formula & system & method & remark & passivation energy E_pass vs. H₂ molecules at EF = Ev + Eg/2 of 4H-SiC (exothermic if negative) [eV] \\
\hline
Si vacancy with added 4 H near the interface of nitrided SiO2 on 4H-SiC(11-20) & 2.2 Å into the 4H-SiC from interface 1 & HSE06 & one site in one model; the defect moves or rebonds away from this site; includes a wider rearrangement of the stack; not checked against measurements & -6.59 \\